According to r²SCAN, orthorhombic calcium zirconium oxide [No. 62] has a magnetic moment per atom of 0.00 Bohr magnetons per atom. According to r²SCAN, Sc2Re3Al [P63/mmc] has a magnetic moment per atom of 0.00 Bohr magnetons per atom. At the r²SCAN level, orthorhombic Ce$_2$RuN$_3$ [No. 71] shows a magnetic moment per atom of 0.00 Bohr magnetons per atom. According to r²SCAN, PaNiSn [Pnma] has a magnetic moment per atom of 0.00 Bohr magnetons per atom.